Calculated properties

Q: What does transition-state theory on CCSD(T)//PBE0-D3(BJ) give for the gas-phase reaction PH2(tBu) + H2O → PH(tBu)(OH) + H2 (remark: not checked against measurements; the barrier from the reactants' complex may be much higher)?
A: The log10 of the rate per molecule in s⁻¹ under 100 Pa of the co-reactant (200 °C) is -27.4, the log10 of the rate per molecule in s⁻¹ under 100 Pa of the co-reactant (300 °C) is -22.2 and the log10 of the rate per molecule in s⁻¹ under 100 Pa of the co-reactant (400 °C) is -18.6.

Q: What does transition-state theory on PBE0-D3(BJ) give for the gas-phase reaction RhCp(cod) + H2 → RhH(cod) + CpH (cod: 1,5-cyclooctadiene) (remark: not checked against measurements; the saddle lies below the separated products; oxidative addition wasn't searched)?
A: The log10 of the rate per molecule in s⁻¹ under 100 Pa of the co-reactant (200 °C) is -12.2, the log10 of the rate per molecule in s⁻¹ under 100 Pa of the co-reactant (300 °C) is -9.1 and the log10 of the rate per molecule in s⁻¹ under 100 Pa of the co-reactant (400 °C) is -7.2.

Task: estimate the transition-state theory on CCSD(T)//PBE0-D3(BJ) result for the gas-phase reaction SnCl4 + H2S → SnCl3(SH) + HCl (remark: not checked against measurements; the barrier from the reactants' complex may be much higher).
Answer: log10 of the rate per molecule in s⁻¹ under 100 Pa of the co-reactant (200 °C) -6.2, log10 of the rate per molecule in s⁻¹ under 100 Pa of the co-reactant (300 °C) -4.6 and log10 of the rate per molecule in s⁻¹ under 100 Pa of the co-reactant (400 °C) -3.4

Task: estimate the transition-state theory on ωB97M(2)//PBE0-D3(BJ) result for the gas-phase reaction ZnH2 + NH3 → ZnH(NH2) + H2 (remark: not checked against measurements; the barrier from the reactants' complex may be much higher).
Answer: log10 of the rate per molecule in s⁻¹ under 100 Pa of the co-reactant (200 °C) -7.3, log10 of the rate per molecule in s⁻¹ under 100 Pa of the co-reactant (300 °C) -5.2 and log10 of the rate per molecule in s⁻¹ under 100 Pa of the co-reactant (400 °C) -3.7

Q: What does transition-state theory on PBE0-D3(BJ) give for the gas-phase reaction Ta(OMe)5 + HF → TaF(OMe)4 + MeOH (remark: not checked against measurements; the reactants first form a complex; a lower saddle may have been missed; the barrier from the reactants' complex may be much higher)?
A: The log10 of the rate per molecule in s⁻¹ under 100 Pa of the co-reactant (200 °C) is 5.9, the log10 of the rate per molecule in s⁻¹ under 100 Pa of the co-reactant (300 °C) is 5.2 and the log10 of the rate per molecule in s⁻¹ under 100 Pa of the co-reactant (400 °C) is 4.8.

Q: What does transition-state theory on ωB97M-V//PBE0-D3(BJ) give for the gas-phase reaction CdMe2 + NH3 → CdMe(NH2) + CH4 (remark: not checked against measurements; a structure keeps a stray imaginary mode; the barrier from the reactants' complex may be much higher)?
A: The log10 of the rate per molecule in s⁻¹ under 100 Pa of the co-reactant (200 °C) is -9.7, the log10 of the rate per molecule in s⁻¹ under 100 Pa of the co-reactant (300 °C) is -7.3 and the log10 of the rate per molecule in s⁻¹ under 100 Pa of the co-reactant (400 °C) is -5.6.

Q: What does transition-state theory on ωB97M-V//PBE0-D3(BJ) give for the gas-phase reaction HfEt4 + H2S → HfEt3(SH) + C2H6 (remark: not checked against measurements; the barrier from the reactants' complex may be much higher)?
A: The log10 of the rate per molecule in s⁻¹ under 100 Pa of the co-reactant (200 °C) is 0.0, the log10 of the rate per molecule in s⁻¹ under 100 Pa of the co-reactant (300 °C) is 0.3 and the log10 of the rate per molecule in s⁻¹ under 100 Pa of the co-reactant (400 °C) is 0.5.

Task: estimate the transition-state theory on ωB97M-V//PBE0-D3(BJ) result for the gas-phase reaction Zn(OMe)2 + NH3 → Zn(NH2)(OMe) + MeOH (remark: not checked against measurements; the saddle lies below the separated products; the reactants first form a complex; the barrier from the reactants' complex may be much higher).
Answer: log10 of the rate per molecule in s⁻¹ under 100 Pa of the co-reactant (200 °C) 3.3, log10 of the rate per molecule in s⁻¹ under 100 Pa of the co-reactant (300 °C) 3.2 and log10 of the rate per molecule in s⁻¹ under 100 Pa of the co-reactant (400 °C) 3.1

Q: What does transition-state theory on PBE0-D3(BJ) give for the gas-phase reaction GeEt4 + H2O → GeEt3(OH) + C2H6 (remark: not checked against measurements; the barrier from the reactants' complex may be much higher)?
A: The log10 of the rate per molecule in s⁻¹ under 100 Pa of the co-reactant (200 °C) is -19.8, the log10 of the rate per molecule in s⁻¹ under 100 Pa of the co-reactant (300 °C) is -15.8 and the log10 of the rate per molecule in s⁻¹ under 100 Pa of the co-reactant (400 °C) is -12.9.

Task: estimate the transition-state theory on CCSD(T)//PBE0-D3(BJ) result for the gas-phase reaction Ni(dmap)2 + HF → NiF(dmap) + Hdmap (dmap: 1-dimethylamino-2-propoxo) (remark: not checked against measurements; the saddle lies below the separated products; a ground state's spin is unsure; the reactants first form a complex; the products need a change of spin; the barrier from the reactants' complex may be much higher).
Answer: log10 of the rate per molecule in s⁻¹ under 100 Pa of the co-reactant (200 °C) 1.4, log10 of the rate per molecule in s⁻¹ under 100 Pa of the co-reactant (300 °C) 2.2 and log10 of the rate per molecule in s⁻¹ under 100 Pa of the co-reactant (400 °C) 2.3

Task: estimate the transition-state theory on PBE0-D3(BJ) result for the gas-phase reaction Cr(acac)3 + NH3 → Cr(NH2)(acac)2 + Hacac (acac: acetylacetonato) (remark: not checked against measurements; the saddle lies below the separated products; the barrier from the reactants' complex may be much higher).
Answer: log10 of the rate per molecule in s⁻¹ under 100 Pa of the co-reactant (200 °C) -11.1, log10 of the rate per molecule in s⁻¹ under 100 Pa of the co-reactant (300 °C) -8.6 and log10 of the rate per molecule in s⁻¹ under 100 Pa of the co-reactant (400 °C) -6.8

Task: estimate the transition-state theory on CCSD(T)//PBE0-D3(BJ) result for the gas-phase reaction Pt(Me-amd)2 + H2O → Pt(OH)(Me-amd) + HMe-amd (Me-amd: N,N'-dimethylacetamidinato) (remark: not checked against measurements; the saddle lies below the separated products; the barrier from the reactants' complex may be much higher).
Answer: log10 of the rate per molecule in s⁻¹ under 100 Pa of the co-reactant (200 °C) -7.8, log10 of the rate per molecule in s⁻¹ under 100 Pa of the co-reactant (300 °C) -4.8 and log10 of the rate per molecule in s⁻¹ under 100 Pa of the co-reactant (400 °C) -3.6

Q: What does transition-state theory on r²SCAN-D4//PBE0-D3(BJ) give for the gas-phase reaction MgCp2 + HF → MgCpF + CpH (remark: not checked against measurements; the saddle lies below the separated products; the reactants first form a complex; the barrier from the reactants' complex may be much higher; at the collision or kT/h limit)?
A: The log10 of the rate per molecule in s⁻¹ under 100 Pa of the co-reactant (200 °C) is 7.0 and the log10 of the rate per molecule in s⁻¹ under 100 Pa of the co-reactant (300 °C) is 6.9.

Q: What does transition-state theory on ωB97M(2)//PBE0-D3(BJ) give for the gas-phase reaction Ti(NEtMe)4 + H2O → Ti(NEtMe)3(OH) + HNEtMe (remark: not checked against measurements; the barrier from the reactants' complex may be much higher)?
A: The log10 of the rate per molecule in s⁻¹ under 100 Pa of the co-reactant (200 °C) is 0.2, the log10 of the rate per molecule in s⁻¹ under 100 Pa of the co-reactant (300 °C) is 0.4 and the log10 of the rate per molecule in s⁻¹ under 100 Pa of the co-reactant (400 °C) is 0.6.

Q: What does transition-state theory on PBE0-D3(BJ) give for the gas-phase reaction Ta(NMe2)5 + HF → TaF(NMe2)4 + HNMe2 (remark: not checked against measurements; the reactants first form a complex; the barrier from the reactants' complex may be much higher; at the collision or kT/h limit)?
A: The log10 of the rate per molecule in s⁻¹ under 100 Pa of the co-reactant (200 °C) is 6.9.

Q: What does transition-state theory on ωB97M-V//PBE0-D3(BJ) give for the gas-phase reaction Sc(MeCp)3 + H2O → Sc(MeCp)2(OH) + MeCpH (remark: not checked against measurements; the reactants first form a complex; the barrier from the reactants' complex may be much higher)?
A: The log10 of the rate per molecule in s⁻¹ under 100 Pa of the co-reactant (200 °C) is 4.0, the log10 of the rate per molecule in s⁻¹ under 100 Pa of the co-reactant (300 °C) is 3.8 and the log10 of the rate per molecule in s⁻¹ under 100 Pa of the co-reactant (400 °C) is 3.6.

Q: What does transition-state theory on CCSD(T)//PBE0-D3(BJ) give for the gas-phase reaction P(OiPr)3 + H2O → P(OH)(OiPr)2 + iPrOH (remark: not checked against measurements; the barrier from the reactants' complex may be much higher)?
A: The log10 of the rate per molecule in s⁻¹ under 100 Pa of the co-reactant (200 °C) is -17.4, the log10 of the rate per molecule in s⁻¹ under 100 Pa of the co-reactant (300 °C) is -14.0 and the log10 of the rate per molecule in s⁻¹ under 100 Pa of the co-reactant (400 °C) is -11.7.

Q: What does transition-state theory on ωB97M-V//PBE0-D3(BJ) give for the gas-phase reaction AsH3 + HF → AsH2F + H2 (remark: not checked against measurements; the barrier from the reactants' complex may be much higher)?
A: The log10 of the rate per molecule in s⁻¹ under 100 Pa of the co-reactant (200 °C) is -20.5, the log10 of the rate per molecule in s⁻¹ under 100 Pa of the co-reactant (300 °C) is -16.2 and the log10 of the rate per molecule in s⁻¹ under 100 Pa of the co-reactant (400 °C) is -13.2.

Task: estimate the transition-state theory on ωB97M(2)//PBE0-D3(BJ) result for the gas-phase reaction Ir(EtCp)(chd) + H2 → IrH(chd) + EtCpH (chd: 1,3-cyclohexadiene) (remark: not checked against measurements; the saddle lies below the separated products; oxidative addition wasn't searched).
Answer: log10 of the rate per molecule in s⁻¹ under 100 Pa of the co-reactant (200 °C) -19.9, log10 of the rate per molecule in s⁻¹ under 100 Pa of the co-reactant (300 °C) -14.6 and log10 of the rate per molecule in s⁻¹ under 100 Pa of the co-reactant (400 °C) -10.8

Q: What does transition-state theory on ωB97M-V//PBE0-D3(BJ) give for the gas-phase reaction La(Me-amd)3 + H2O → La(OH)(Me-amd)2 + HMe-amd (Me-amd: N,N'-dimethylacetamidinato) (remark: not checked against measurements; the saddle lies below the separated products; the reactants first form a complex; the barrier from the reactants' complex may be much higher)?
A: The log10 of the rate per molecule in s⁻¹ under 100 Pa of the co-reactant (300 °C) is 6.0 and the log10 of the rate per molecule in s⁻¹ under 100 Pa of the co-reactant (400 °C) is 5.2.

Q: What does transition-state theory on r²SCAN-D4//PBE0-D3(BJ) give for the gas-phase reaction Zn(OEt)2 + NH3 → Zn(NH2)(OEt) + EtOH (remark: not checked against measurements; the saddle lies below the separated products; the reactants first form a complex; the barrier from the reactants' complex may be much higher)?
A: The log10 of the rate per molecule in s⁻¹ under 100 Pa of the co-reactant (200 °C) is 3.4, the log10 of the rate per molecule in s⁻¹ under 100 Pa of the co-reactant (300 °C) is 3.2 and the log10 of the rate per molecule in s⁻¹ under 100 Pa of the co-reactant (400 °C) is 3.1.

Q: What does transition-state theory on PBE0-D3(BJ) give for the gas-phase reaction P(OiPr)3 + NH3 → P(NH2)(OiPr)2 + iPrOH (remark: not checked against measurements; the barrier from the reactants' complex may be much higher)?
A: The log10 of the rate per molecule in s⁻¹ under 100 Pa of the co-reactant (200 °C) is -20.8, the log10 of the rate per molecule in s⁻¹ under 100 Pa of the co-reactant (300 °C) is -16.9 and the log10 of the rate per molecule in s⁻¹ under 100 Pa of the co-reactant (400 °C) is -14.0.

Task: estimate the transition-state theory on PBE0-D3(BJ) result for the gas-phase reaction GaEt3 + HF → GaEt2F + C2H6 (remark: not checked against measurements; the barrier from the reactants' complex may be much higher).
Answer: log10 of the rate per molecule in s⁻¹ under 100 Pa of the co-reactant (200 °C) 2.1, log10 of the rate per molecule in s⁻¹ under 100 Pa of the co-reactant (300 °C) 2.3 and log10 of the rate per molecule in s⁻¹ under 100 Pa of the co-reactant (400 °C) 2.4

Task: estimate the transition-state theory on ωB97M(2)//PBE0-D3(BJ) result for the gas-phase reaction Ru(iPr-amd)2 + H2O → Ru(OH)(iPr-amd) + HiPr-amd (iPr-amd: N,N'-diisopropylacetamidinato) (remark: not checked against measurements; the saddle lies below the separated products; the barrier from the reactants' complex may be much higher).
Answer: log10 of the rate per molecule in s⁻¹ under 100 Pa of the co-reactant (200 °C) -2.7, log10 of the rate per molecule in s⁻¹ under 100 Pa of the co-reactant (300 °C) -0.4 and log10 of the rate per molecule in s⁻¹ under 100 Pa of the co-reactant (400 °C) 1.2